First-principles data

SrTiV₂O₈ (space group No. 164), relaxed from P3̄ | LDA (remark: doubtful: it includes the strain energy of another functional's geometry) | ΔEf: -3.03 eV atom⁻¹
SnTiCl₆ (space group No. 225) | r²SCAN | ΔEf: -1.43 eV atom⁻¹
C₅FeS₅ (space group No. 15) | rVV10 | ΔEf: 0.51 eV atom⁻¹
AsSb (space group No. 12) | vdW-DF3-opt1 (remark: doubtful: it includes the strain energy of another functional's geometry) | ΔEf: 0.01 eV atom⁻¹